Calculated properties

| Formula | Symmetry | Method | Interband ε2 (3 eV) | Interband ε2 (5 eV) |
|---|---|---|---|---|
| Sc3Zr3RuTe2 | P-62m | r²SCAN | 13 | 8.1 |